| Compound | Symmetry | System | Functional | Remark | Result |
|---|---|---|---|---|---|
| Ba4Fe3Cr(SO4)8 | P1 | - | r2SCAN+U | - | mean atomic volume 14.0 Å3/atom |
| NbTe2 | Cmcm | - | optB86b-vdW | - | E_f -0.40 eV per atom |
| LuYAl2O6 | P2_1/m | - | r²SCAN | - | mean atomic volume 10.1 Å3/atom |
| Ho3Sc2Ga3O12 garnet | - | - | r²SCAN | - | shear elastic modulus 83 GPa; modulus of elasticity 215 GPa |
| Ta5V16S40 | P2/m | - | r²SCAN | - | maximum atomic magnetic moment μ_max 1.72 Bohr magnetons; saturation magnetization 0.19 T; absolute DOS spin polarization at EF 100 %; energy of the lowest non-ferromagnetic order relative to the ferromagnetic state -16 meV per magnetic atom |
| CsBe4P3 | P4/mmm | - | r²SCAN | - | net spin moment 0.00 μ_B/atom |
| TiNiSi | P-62m | - | r²SCAN | - | shear elastic modulus 109 GPa; modulus of elasticity 274 GPa |
| K2GdBr5 | Pnma | - | HSE06 | - | calculated minimum vertical gap between the valence and conduction bands 5.14 eV |
| Hf2N2Te | Immm | - | HSEsol | - | calculated minimum vertical gap between the valence and conduction bands 1.56 eV; calculated Eg^SOC 1.45 eV; density ρ 9.10 g/cm^3; energy above the convex hull of competing phases 17 meV/atom |
| pyrochlore bismuth platinate | - | - | r2SCAN+rVV10 | - | net spin moment 0.00 μ_B/atom |
| In2AsSe | P-3m1 | - | HSE06 | - | calculated minimum vertical gap between the valence and conduction bands 0.38 eV; calculated Eg^SOC 0.33 eV |
| LaCl3 | Cmcm | - | r2SCAN+U ΔSCF, scaled to measurement | - | estimated E_abs (Ce³⁺, lowest 4f→5d) 3.71 eV |
| L12 LaPd3 | Pm-3m | - | r²SCAN | - | shear elastic modulus 46.9 GPa; modulus of elasticity 124 GPa |
| RbLuO2 | R-3m | - | an optimally tuned hybrid with spin-orbit coupling | - | calculated energy band gap 5.96 eV |
| VP2O7 | C2/c | - | r2SCAN+U | the magnetic order is undecided | maximum atomic magnetic moment μ_max 0.72 Bohr magnetons; saturation magnetization 0.00 T; energy of the lowest non-ferromagnetic order relative to the ferromagnetic state 0.0 meV per magnetic atom |
| alpha-LiAlO2 | R-3m | - | G0W0@r2SCAN | - | minimum over k of Ec(k) − Ev(k) in r2SCAN-based G0W0 10.21 eV; lowest direct bandgap relative to the fundamental bandgap (one-shot GW from r2SCAN) 0.11 eV |
| Na2Ba4O5 | P-3m1 | - | G0W0@r2SCAN | - | calculated Eg^G₀W₀ 4.24 eV |
| In2PbP2 | P63/mmc | (0001) surface | r2SCAN+rVV10 | - | work function Φ 3.17 eV |
| Ti8Ge15WO48 | P1 | (1-10) surface | r²SCAN | - | E_surf 0.72 J m⁻² |
| Mg2Sn3Se6S2 | P2_13 | - | HSE06 | - | calculated minimum vertical gap between the valence and conduction bands 1.71 eV |
| MnCoRuSn | F-43m | - | r²SCAN | - | maximum atomic magnetic moment μ_max 3.70 Bohr magnetons; saturation magnetization 0.00 T; absolute DOS spin polarization at EF 0.00 %; energy of the lowest non-ferromagnetic order relative to the ferromagnetic state -43 meV per magnetic atom |
| CaY2HfTe6 | C2/m | - | r²SCAN | - | density ρ 5.60 g/cm^3; energy above the convex hull of competing phases 40 meV/atom; E_coh 4.52 eV per atom |
| GdBi30CrSe40S8 | P1 | - | r2SCAN+rVV10 | the magnetic order is undecided | net spin moment 0.12 μ_B/atom |
| Sn3GeO8 | C2/c | - | r²SCAN | - | shear elastic modulus 101 GPa; modulus of elasticity 262 GPa |
| Cd31MoTe24Se8 | Cmm2 | - | r2SCAN+rVV10 | - | density ρ 5.75 g/cm^3; energy above the convex hull of competing phases 50 meV/atom; E_coh 2.53 eV per atom |
| Hg2ZnTe3 | Cc | (010) face | r2SCAN+rVV10 | about 0.3 eV less on a face of like energy | χ (semilocal DFT) 4.74 eV; ionization potential (semilocal DFT) 5.05 eV |
| Hf2Zn2GeSi | Pmn2_1 | (120) face | r²SCAN | - | E_surf 1.31 J m⁻² |
| CaSn3O7 | P-1 | - | HSEsol | - | calculated energy band gap 2.97 eV |
| tetragonal strontium titanium trioxide | - | - | r2SCAN+rVV10 | no self-trapped carrier was found | self-trapping energy EST for electrons 0.00 eV |
| LiInSeS | Pmc21 | - | r²SCAN | - | shear elastic modulus 16 GPa; modulus of elasticity 41 GPa |
| In5O5(OH)Cl4 | Cmc2_1 | - | G0W0@r2SCAN | - | calculated Eg^G₀W₀ 3.99 eV |
| NaTeO3 | R3 | - | HSE06 | - | calculated minimum vertical gap between the valence and conduction bands 2.46 eV; calculated Eg^SOC 1.50 eV |